First-principles data

| Compound | System | Functional | Remark | Calculated mean E − E_VBM of the second-lowest majority-spin Mn d level in the gap [eV] | Calculated bottom of the second-lowest majority-spin Mn d level in the gap (above the valence band edge) [eV] | Calculated top of the second-lowest majority-spin Mn d level in the gap (above the valence band edge) [eV] | Occupation of the second-lowest Mn d gap level in the majority-spin channel [%] | Share on Mn of the second-lowest majority-spin Mn d level in the gap [%] |
|---|---|---|---|---|---|---|---|---|
| Mn-doped In2O3 (Ia-3, 9.5×10²⁰ cm⁻³, 3.12% of In sites substituted) | neutral dopants periodically arranged on sites of symmetry 2 with 6-fold oxygen coordination, undoped lattice constants from r2SCAN, SOC omitted | TASK on r2SCAN geometries | not checked against measurements; another form is close in energy, and other methods may prefer it | 2.34 | 2.33 | 2.35 | 0.0 | 56 |